DFT results

r2SCAN on HSE06 geometries run on c-boron nitride, complex formed by an O-for-N substitution and a B vacancy, charge +1, spin 3/2, about C3v symmetry (remark: a state with opposed spins is lower; not HSE06's ground state) finished: combined contribution of all boron atoms to the net spin magnetisation = -0.07 electrons, combined contribution of all nitrogen atoms to the net spin magnetisation = 3.01 electrons, combined contribution of all oxygen atoms to the net spin magnetisation = 0.06 electrons